monoclinic CuAuTe (space group #12); r2SCAN+rVV10; formation energy from the elements 0.0 eV per atom
MnGa2Se4 (space group I-4); r2SCAN meta-GGA; VBM-referenced center of mass of the occupied Se 4p partial DOS -2.36 eV
Li2MnAlO4 (space group P21/c); r2SCAN+U; absolute value of the nuclear quadrupole coupling constant of aluminum 6.31 MHz; position of the highest-frequency peak in the aluminum NQR spectrum 1.78 MHz
Ca2La2Rh (space group P4/mmm); r2SCAN meta-GGA; reflectivity (450 nm) 46 %; reflectivity (550 nm) 54 %; reflectivity (633 nm) 62 %; reflectivity (650 nm) 61 %